Computed values

Compound  Space group  Theory  Bulk modulus B [GPa]
Rb$_2$CoCl$_5$  P4/mmm  r2SCAN+U  15
HfGe2  Cmcm  DFT (r2SCAN)  122